formula  system  method  remark  quadrupole coupling C_Q of ¹⁷O [MHz]
amorphous InGaZnO4 (cooled at 270 K/ps)  O atom (bonded to 2 Ga and 1 Zn at 1.86 to 1.92 Å), defect-free, quenched sample 6  LAK on r2SCAN geometries  such values missed their lab check; a learned potential made the glass  4.15